Calculated properties

[r2SCAN+U] perovskite F3MnRb [Pm-3m]: largest spin moment within a sphere = 4.26 μB
[r2SCAN] Mn24Ta5 [I-43m]: largest spin moment within a sphere = 3.36 μB, mean spin splitting in the top 1 eV of filled states = 0.030 eV, mean spin splitting in the bottom 1 eV of empty states = 0.029 eV, largest spin polarisation of a current = 25 %, best other order less best altermagnet = 23 meV per magnetic atom
[r2SCAN+U] Bi2NiSnO6 [P21/c]: largest spin moment within a sphere = 1.71 μB, mean spin splitting in the top 1 eV of filled states = 0.037 eV, mean spin splitting in the bottom 1 eV of empty states = 0.058 eV, best other order less best altermagnet = 0.1 meV per magnetic atom
[r2SCAN] Hf5IrMn4 [P4/mmm]: largest spin moment within a sphere = 3.02 μB
[r2SCAN+U+rVV10] I6MnSbTl [P312]: largest spin moment within a sphere = 4.62 μB
[r2SCAN] Al3Sc2Ti [Imma]: largest spin moment within a sphere = 0.80 μB
[r2SCAN] AgNTi2Zr [P4/mmm]: largest spin moment within a sphere = 0.35 μB
[r2SCAN] B4PuRu [Pbam]: largest spin moment within a sphere = 4.29 μB, best other order less best altermagnet = -87 meV per magnetic atom
[r2SCAN] Cu5MnPt6 [P2/m]: largest spin moment within a sphere = 3.92 μB
[r2SCAN] CrFe2Ir3 [Cmmm]: largest spin moment within a sphere = 3.17 μB
[r2SCAN] Ca2Co2Ga [Immm]: largest spin moment within a sphere = 1.57 μB
[r2SCAN] Pt5Pu [F-43m]: largest spin moment within a sphere = 4.46 μB
[r2SCAN+U] Fe2O9Sr4Tl [Fmm2]: largest spin moment within a sphere = 3.63 μB, mean spin splitting in the top 1 eV of filled states = 0.003 eV, mean spin splitting in the bottom 1 eV of empty states = 0.00 eV, best other order less best altermagnet = 1.2 meV per magnetic atom
[r2SCAN] Hf4Mn3Ni [P2/m]: largest spin moment within a sphere = 3.44 μB
[r2SCAN+U] Al2CaF4H2MnNa2O10P2 [P-1]: largest spin moment within a sphere = 4.30 μB
[r2SCAN] Ca3N3Ru [Cmcm]: largest spin moment within a sphere = 0.39 μB